SCAN gives a neutral C interstitial in A15 Nb3Ge in Pm-3n (32-atom cell, Nb-rich) (remark: doubtful: it includes the strain energy of another functional's geometry) a formation energy E_f of 1.74 eV.